With r2SCAN-D4/SMD//B3LYP-D4 with no outer waters, we obtain for the aqueous conversion of [Ca(C5H7O2)(H2O)5]⁺ (pentagonal bipyramidal, singlet, ligand bound by 2 carbonyl O) to [Ca(C5H7O2)(H2O)6]⁺ (dodecahedral, singlet, ligand bound by 2 carbonyl O) (balanced by liquid water; ligand, in any protonation state: acetylacetonate) (remark: not checked against measurements) a standard Gibbs free energy change at 25 °C of 10.3 kJ/mol.
With LC-ωPBE-D3(BJ)/SMD//B3LYP-D4 with no outer waters, we obtain for the aqueous conversion of [Hf(OH)2(H2O)6]²⁺ (dodecahedral, singlet) to [Hf(OH)2(H2O)5]²⁺ (pentagonal bipyramidal, singlet) (balanced by liquid water) (remark: not checked against measurements) a standard Gibbs free energy change at 25 °C of -16.7 kJ/mol.
Calculations on the aqueous conversion of [Al(C6H6O7)(H2O)3]⁺ (octahedral, singlet, ligand bound by 1 alcohol OH and 2 carboxyl O, protonated at carboxyl O and coordinated alcohol O) to [Al(C6H6O7)(H2O)4]⁺ (octahedral, singlet, ligand bound by 1 alcohol O and 1 carboxyl O, protonated at carboxyl O ×2) (balanced by liquid water; ligand, in any protonation state: citrate) with LC-ωPBE-D3(BJ)/SMD//B3LYP-D4 with no outer waters (remark: not checked against measurements) yield a standard Gibbs free energy change at 25 °C of 21.1 kJ/mol.
With r2SCAN-D4/SMD//B3LYP-D4 with no outer waters, we obtain for the aqueous conversion of [Hg(NH2OH)(H2O)5]²⁺ (distorted octahedral, singlet, ligand bound by 1 amine N, protonated at O on N) to [Hg(NH2OH)(H2O)3]²⁺ (tetrahedral, singlet, ligand bound by 1 amine N, protonated at O on N) (balanced by liquid water; ligand, in any protonation state: hydroxylamine) (remark: not checked against measurements) a standard Gibbs free energy change at 25 °C of 14.2 kJ/mol.